{"formula": "monoclinic K4IrO4", "sg": "C2/m", "case": "F substitutional on O, 1 in every 16 substituted", "xc": "DFT-PBEsol", "remark": "doubtful: the cell isn't fully relaxed", "theoretical largest energy gap near the Fermi level [eV]": 0.218, "theoretical HOMO-LUMO gap [eV]": 0.069}
{"formula": "Sr4PdZn3", "sg": "Pmm2", "case": "Ga substituting for Zn (site 3 of 3), 1 in 12", "xc": "SevenNet-l3i5 (machine-learned potential)", "substitution energy E_sub [eV]": -0.4}